Computed values

| Formula | Space group | Case | expt. | Theory | Remark | Result |
|---|---|---|---|---|---|---|
| Ti8SiGeC4S2 | Imm2 | at 8 GPa | - | r2SCAN | - | density of states within about 0.4 eV of the Fermi level 0.338 states/eV per atom |
| Mo₂Sn₃S₆Se₄ | No. 156 | using the V₂Sn₃S₆Se₄ cell parameters | - | HSE06 | doubtful: the average over energy may be far from the value at the Fermi level itself, and can even change the other way | density of states within about 0.4 eV of the Fermi level 0.165 states/eV per atom |
| Mg₃Y₃RhCuZn | No. 190 | +2.25% [11̄00]/[112̄0] shear strain | - | optB88-vdW | - | density of states within about 0.4 eV of the Fermi level 0.727 states/eV per atom |
| Sr₃Rh₇Cu₂ | No. 166 | at a pressure of 2.5 GPa | - | mBEEF | - | density of states within about 0.4 eV of the Fermi level 0.993 states/eV per atom |
| Pb4Zn2Se5Te | P3m1 | on the lattice of Cd4Zn2Se5Te | - | PBEsol | - | density of states within about 0.4 eV of the Fermi level 0.195 states/eV per atom |
| AgCuHgGeSe4 | Ama2 | +2.4% uniaxial strain along [100], other dimensions held | - | r2SCAN | - | density of states within about 0.4 eV of the Fermi level 0.425 states/eV per atom; energy relative to the unstrained cell 3.764 meV/atom; uniaxial stress, positive in tension 2.062 GPa |
| AgSnZnMnSe₄ | No. 5 | ↑↑↓ | - | r2SCAN | - | density of states within about 0.4 eV of the Fermi level 0.246 states/eV per atom; spin polarisation near the Fermi level -2.89 %; largest spin moment on one atom 4.224 μB; energy relative to the parallel start 67.38 meV per Mn atom |
| FeCo₆Ga₃ | No. 11 | ε = +3% along [100], all other strain components zero | - | PBEsol | - | density of states within about 0.4 eV of the Fermi level 0.860 states/eV per atom; spin polarisation near the Fermi level -42.34 %; largest spin moment on one atom 2.788 μB; energy relative to the unstrained cell 9.759 meV/atom; uniaxial stress, positive in tension 8.937 GPa |
| HfCuPb | Pnma | - | - | PBEsol | - | density of states within about 0.4 eV of the Fermi level 0.534 states/eV per atom |
| Ca₂Ag₂ZnNi₇ | No. 6 | - | - | optB86b-vdW | - | density of states within about 0.4 eV of the Fermi level 1.040 states/eV per atom |
| Sc₂HfNiCu₂Al₃ | No. 46 | - | - | PBEsol | - | density of states within about 0.4 eV of the Fermi level 0.526 states/eV per atom; energy relative to the Amm2 order -3.485 meV/atom |
| Ag₄Ga₄SeSTe₆ | No. 6 | - | - | LDA | - | density of states within about 0.4 eV of the Fermi level 0.440 states/eV per atom |
| Ti₄S₂Se₅Te | No. 156 | - | - | rev-vdW-DF2 | - | density of states within about 0.4 eV of the Fermi level 0.420 states/eV per atom |
| VTi5ZrN7 | R3m | - | - | r²SCAN-L | - | density of states within about 0.4 eV of the Fermi level 0.473 states/eV per atom |
| W₂Mo₄AlGa | No. 2 | Pmmm site ordering | - | PBEsol | - | density of states within about 0.4 eV of the Fermi level 0.433 states/eV per atom |
| Mg2ScPd9 | R-3m | at 12 GPa | - | PBEsol | - | density of states within about 0.4 eV of the Fermi level 0.612 states/eV per atom |
| Nb2InSn3 | Fdd2 | - | - | rMS-RPBEl | - | density of states within about 0.4 eV of the Fermi level 0.503 states/eV per atom |
| Ta₂Ag₉Ni | No. 123 | - | - | PBEsol | - | density of states within about 0.4 eV of the Fermi level 1.086 states/eV per atom; spin polarisation near the Fermi level 2.24 %; largest spin moment on one atom 0.742 μB |
| Lu₈AsPS₄ | No. 38 | using the Sc₈AsPS₄ cell parameters | - | vdW-DF-C09 | - | density of states within about 0.4 eV of the Fermi level 0.462 states/eV per atom |
| Sn3CuAg2 | R-3c | - | - | HSE06 | - | density of states within about 0.4 eV of the Fermi level 0.325 states/eV per atom |
| MnAl₁₂ | No. 204 | - | - | HSE06 | - | density of states within about 0.4 eV of the Fermi level 0.197 states/eV per atom |
| Ca₂PtRhSi₂ | No. 11 | biaxially strained by -0.75% in the (001) plane | - | rSCAN | - | density of states within about 0.4 eV of the Fermi level 0.523 states/eV per atom |
| Nb₁₅Sn | No. 221 | - | - | LDA (VWN) | - | density of states within about 0.4 eV of the Fermi level 1.168 states/eV per atom |
| MgY2Zn2Cd2 | P-1 | - | - | PBEsol | - | density of states within about 0.4 eV of the Fermi level 0.590 states/eV per atom |
| Ti₈Fe₆IrPt | No. 139 | - | - | r²SCAN+rVV10 | - | density of states within about 0.4 eV of the Fermi level 0.702 states/eV per atom |
| C10H4Bi2S2 | P21/c | - | - | rVV10 | - | density of states within about 0.4 eV of the Fermi level 0.107 states/eV per atom |
| VFe₂C | No. 33 | -2.25% strain applied along the [100] axis | - | PBEsol | - | density of states within about 0.4 eV of the Fermi level 0.956 states/eV per atom; spin polarisation near the Fermi level -14.79 %; largest spin moment on one atom 0.773 μB; energy relative to the unstrained cell 5.329 meV/atom; uniaxial stress, positive in tension -8.111 GPa |
| CrGaAl₂ | No. 139 | - | - | LDA | - | density of states within about 0.4 eV of the Fermi level 0.377 states/eV per atom; largest spin moment on one atom 1.672 μB |
| Zr₈C₄O | No. 115 | biaxially strained by +1.5% in the (001) plane | - | PBEsol | - | density of states within about 0.4 eV of the Fermi level 0.565 states/eV per atom; energy relative to the unstrained cell 8.148 meV/atom; mean in-plane stress, positive in tension 5.649 GPa |
| Sc₄Hf₂TlIn | No. 123 | biaxially strained by -0.75% in the (001) plane | - | HSE06 | - | density of states within about 0.4 eV of the Fermi level 0.770 states/eV per atom; energy relative to the unstrained cell 0.664 meV/atom; mean in-plane stress, positive in tension -0.595 GPa |
| Cr₃Se₄ | No. 2 | - | Cr3Se4 (C2/m): ordered moment 3 μB (for Cr, 4.2 K, Cr II site) | PBEsol | - | density of states within about 0.4 eV of the Fermi level 0.498 states/eV per atom; largest spin moment on one atom 2.681 μB |
| ReSSe | No. 6 | - | - | rev-vdW-DF2 | - | density of states within about 0.4 eV of the Fermi level 0.309 states/eV per atom |